Simulation summary

In experiments on MoSe2 (layer-type, P63/mmc), the band gap is 1.1 eV. According to PBEsol+SOC, molybdenum diselenide (MoSe₂) (space group #136) has a computed energy band gap of 0.00 eV.

According to WC, Pt2Si3 (space group P63/mmc) has a DOS near EF (about ±0.2 eV) of 0.297 states/eV per atom.

At the r2SCAN+rVV10 level, Ti₂MoSe₂Te₄ (space group #156) (remark: doubtful: it includes the strain energy of another functional's geometry) shows an enthalpy of formation of -0.69 eV/atom.

At the PBEsol level, ordered In₀.₅Al₀.₅Se (space group #122) (at 1 GPa) shows an electron band mass of 0.29 m0.

According to GFN1-xTB (tight binding), Pd₈Ge (space group #139) (remark: doubtful: it relaxed to a cell whose proportions differ from the given one's by over 8%; without LO-TO splitting) has a highest optical phonon frequency at Γ of 175 1/cm.

According to RPA@r2SCAN, K2TiN2 (space group P-3m1) has an enthalpy of formation of -0.38 eV/atom.

According to r2SCAN, Ga₇AlP₂Sb₆ (space group #160) has an enthalpy of formation of -0.25 eV/atom.

According to HSE06, Pb₂YNbO₆ (space group #12) (+1.6% biaxial strain in the (001) plane) has a V/N of 14.5 A^3/atom.

According to PBEsol, Ni₅Cu (space group #187) (+0.75% biaxial strain in the (0001) plane) has an E_strained − E_unstrained of 1.603 meV/atom and an average in-plane normal stress (+ tensile, − compressive) of 2.954 GPa.

According to DD-PBE0, NOBrF₄ (space group #108) (at 1 GPa) has a computed energy band gap of 4.14 eV.

According to WC, Rb₂NaZnF₆ (space group #225) has a V/N of 15.2 A^3/atom.

At the PET-OMat-S (machine-learned potential) level, Zr₃RuSi₃ (space group #12) (remark: without LO-TO splitting) shows a highest optical phonon frequency at Γ of 434 1/cm.

According to PBEsol, MgBeMn₂Te₄ (space group #8) has an electron band mass of 3.47 m0.

According to MACE-MPA-0 (machine-learned potential), B₂PAs (space group #160) (-2.4% biaxial strain in the (10-10) plane) has an E_strained − E_unstrained of 16.44 meV/atom and an average in-plane normal stress (+ tensile, − compressive) of -8.780 GPa.

At the PBEsol level, Hf₁₀PdPt (space group #12) (remark: without LO-TO splitting) shows a highest optical phonon frequency at Γ of 164 1/cm.

According to PBEsol, VSe (space group Cmcm) (+1.5% uniaxial strain along [010]) has a first-shell V bond distance (max.) of 2.574 Å and an average strain perpendicular to the loading direction of -0.411 %.

At the PBEsol level, CoPt₄ (space group #166) (spins 120° spiral) shows an average distance from each atom to its closest neighbor of 2.636 Å.

At the r2SCAN level, Sr3V2O8 (space group R-3m) (-1% biaxial strain in the (10-10) plane) (remark: doubtful) shows an electron band mass of 2.18 m0.

At the r2SCAN level, Fr₂AgF₆ (space group #225) shows a unit-cell parameter a of 9.199 Å, a crystallographic density Dx of 5.699 g cm⁻³ and an average distance from each atom to its closest neighbor of 2.271 Å.

At the r2SCAN level, Cr₃Au₅ (space group #65) (remark: not the ground state) shows a V/N of 17.1 A^3/atom.

At the HSE12s level, CoIn₂TiO₆ (space group #146) shows a computed energy band gap of 3.59 eV.

According to OFR2, Nb₅Mo₃ (space group #123) has a V/N of 16.7 A^3/atom.

At the PBEsol level, W₃AlN₄ (space group #42) shows a V/N of 9.8 A^3/atom.

At the B3PW91 level, BAl₂P₂As (space group #156) shows a computed minimum vertical band gap of 2.152 eV.

According to r2SCAN, Pd₄InSn₂Sb (space group #139) (remark: doubtful) has a DOS near EF (about ±0.2 eV) of 0.550 states/eV per atom.

According to LDA, CaAgTeI (space group #166) has a computed minimum vertical band gap of 1.901 eV.

At the HSE06 level, dinickel nitride (Ni₂N) (space group #60) shows a computed energy band gap of 0.00 eV.

According to PBEsol, Ge₅SnS₅Se (space group #6) has an enthalpy of formation of -0.31 eV/atom.

At the SevenNet-l3i5 (machine-learned potential) level, SrLa₂SnO₆ (space group #146) (R3 order with 71% unlike pairs) (remark: doubtful: a label or description may not fit the structure that was computed) shows a V/N of 16.3 A^3/atom.

According to r2SCAN+D3(BJ), C₅N₄ (space group #161) (remark: doubtful) has a harmonic mean of the directional hole effective masses of 2.914 m0.

At the PET-OMat-S (machine-learned potential) level, Ru₃Ni (space group #123) shows a bulk modulus B of 261 GPa.

At the r2SCAN level, SrMgAg4Sn2 (space group R-3m) shows a DOS near EF (about ±0.2 eV) of 0.269 states/eV per atom.